r2SCAN run on MnAg10 in C2/m, on the lattice of MnPd10 finished: magnetic moment per atom = 0.38 μB per atom
PBEsol run on Ga2Au2Co in P3m1 finished: shear sound speed (polycrystalline) = 1.474 km/s, θD from the mean sound velocity = 196.5 K